First-principles data

Task: estimate the r2SCAN+rVV10 result for the (010) face of orthorhombic rubidium calcium bromide (RbCaBr3) (No. 62) (terminated by half a plane of RbBr over Br).
Answer: specific surface energy 0.41 J/m^2

Task: estimate the r²SCAN result for the (111) face of cubic antiperovskite Ni3MgC (terminated by half a plane of C over MgNi3).
Answer: specific surface energy 1.94 J/m^2

Q: What does r²SCAN give for the (130) face of orthorhombic strontium yttrium oxide (SrY2O4) (No. 63) (terminated by SrO over 2 O)?
A: The specific surface energy is 0.95 J/m^2.

Task: estimate the r²SCAN result for the (0001) face of hexagonal SnZnBa (No. 194) (terminated by half a plane of Ba over ZnSn).
Answer: specific surface energy 0.75 J/m^2